{"formula": "amorphous SiCN:H dielectric whose H atomic fraction is 39% (represented by Si36N22C28H54)", "case": "one Kr atom, lowest-energy site in one cell, centered 2.82 Å from the nearest atom of the pristine glass, shortest contact Kr–H 2.85 Å", "xc": "rev-vdW-DF2 on r2SCAN+rVV10 geometries", "remark": "not checked against measurements; the glass is a bond-switching model", "solution energy (from the free gas, negative if bound) [eV]": -0.30}
{"formula": "interstitial Al in amorphous Y2Si2O7", "case": "+1 charge state, Fermi level at the middle of the gap, averaged over supercells using the most stable site in each", "xc": "DD-PBE0 on r2SCAN geometries", "remark": "not checked against measurements; a learned potential made the glass", "solution energy (against a free Al atom) [eV]": -4.92}
{"formula": "molybdenum mononitride (MoN)", "sg": "Pnma", "case": "Cu at an interstitial site", "xc": "r²SCAN", "remark": "not checked against measurements; the perfect host can distort, which makes this less sure", "solution energy (against bulk Cu) [eV]": 6.53}
{"formula": "zirconium diboride (ZrB2)", "sg": "P6/mmm", "case": "Ru at the Zr position, chemical potentials bounded by the elemental phases or spontaneous vacancy formation, competing compounds not considered", "xc": "r²SCAN", "remark": "not checked against measurements; may not be converged with the cell's size", "solution energy (Zr-rich, Ru from bulk Ru) [eV]": 4.62, "solution energy (B-rich, Ru from bulk Ru) [eV]": 1.42}
{"formula": "titanium carbide (TiC)", "sg": "Fm-3m", "case": "bound H–vacancy pair, with the vacancy on the Ti site,, H coordinated to 5 Ti, host C in off-lattice positions, vacancy formation energy included, H referenced to H2 gas and removed Ti to elemental Ti", "xc": "r2SCAN+rVV10 on rescaled r2SCAN geometries", "remark": "not checked against measurements", "solution energy (without zero-point energy) [eV]": 5.81, "solution energy (with zero-point energy from r2SCAN) [eV]": 5.84}
{"formula": "hydrogenated amorphous silicon carbide (SiC:H) with 42% H (modelled as Si40C44H60)", "case": "one Xe atom, at one cell's lowest site, centred 1.5 Å from the nearest atom of the undisturbed glass, closest contact Xe to H 2.42 Å", "xc": "PBE0-D3(BJ) on r2SCAN+rVV10 geometries", "remark": "not checked against measurements; the glass is a bond-switching model", "solution energy (from the free gas, negative if bound) [eV]": 0.86}
{"formula": "isolated Mo atom dissolved in a-SiOC (9% C, no H)", "case": "+1 charge state, Fermi level at the middle of the gap, averaged over supercells using the most stable site in each", "xc": "r2SCAN+rVV10 on r2SCAN geometries", "remark": "not checked against measurements; the glass is a bond-switching model", "solution energy (against bulk Mo) [eV]": 3.89, "solution energy (against a free Mo atom) [eV]": -2.10}
{"formula": "densified a-SiO2", "case": "one Cl2 molecule, lowest-energy site in one cell, centered 2.53 Å from the nearest atom of the pristine glass, shortest contact Cl–O 2.89 Å", "xc": "PBE0-D3(BJ) on r2SCAN+rVV10 geometries", "remark": "not checked against measurements; the glass is a bond-switching model; for the intact gas, which may also react with the glass", "solution energy (from the free gas, negative if bound) [eV]": -0.16}
{"formula": "interstitial Hf in amorphous Ta36Si14N50", "case": "inserted into the largest voids, then relaxed, average over sites", "xc": "RPBE on r2SCAN geometries", "remark": "not checked against measurements; a learned potential made the glass; the glass settled further at some sites", "solution energy (against bulk Hf) [eV]": -1.66}
{"formula": "single Ba atom inserted into an amorphous SiN:H network with 20 at.% H", "case": "+2 charge state, Fermi level at the middle of the gap, averaged over supercells using the most stable site in each", "xc": "r2SCAN+rVV10 on r2SCAN geometries", "remark": "not checked against measurements; the glass is a bond-switching model; the guest binds to a flaw of the glass in some cells", "solution energy (against bulk Ba) [eV]": -1.94, "solution energy (against a free Ba atom) [eV]": -4.14}
{"formula": "an extra Zn atom in phosphosilicate glass with one P to eight Si", "case": "charge 0, mean over cells' lowest sites", "xc": "DD-PBE0 on r2SCAN geometries", "remark": "not checked against measurements; the glass is a bond-switching model", "solution energy (against a free Zn atom) [eV]": -0.12}
{"formula": "Si44N62H26 model of a-SiN:H with 20% hydrogen content", "case": "one N2 molecule, lowest-energy site in one cell, centered 2.9 Å from the nearest atom of the pristine glass, shortest contact N–H 2.42 Å", "xc": "r2SCAN on r2SCAN+rVV10 geometries", "remark": "not checked against measurements; the glass is a bond-switching model; for the intact gas, which may also react with the glass", "solution energy (from the free gas, negative if bound) [eV]": -0.12}